First-principles data

Task: estimate the HSE06 result for a complex of substitutional zirconium on the aluminum site and substitutional zirconium on the aluminum site in α-alumina (R-3c, no. 167) (charge +1, spin 1/2, about D3 symmetry, nucleus: Al with 6 O at 1.83 to 2.01 Å, 3.51 Å from the atom with the most spin, mean of 6 alike) (remark: the isotropic part lacks core polarization).
Answer: a_iso(²⁷Al) 2.19 MHz and b(²⁷Al) = (A_∥ − A_iso)/2 0.37 MHz

Task: estimate the DD-PBE0 on HSE06 geometries result for a complex of substitutional titanium on the aluminum site and substitutional silicon on the aluminum site in aluminum nitride (AlN) (charge -1, spin 3/2, about C1 symmetry, nucleus: Al with 4 N at 1.82 to 1.91 Å, 3.32 Å from the atom with the most spin) (remark: the isotropic part lacks core polarization).
Answer: a_iso(²⁷Al) 9.22 MHz and b(²⁷Al) = (A_∥ − A_iso)/2 0.43 MHz